formula & symmetry & system & method & E_form [eV] \\
\hline
CdZn6O7 & Imm2 & neutral O vacancy (site 3 of 4), 28-atom cell, from the pure elements & MACE-MPA-0+D3(BJ) (machine-learned potential) & 3.81 \\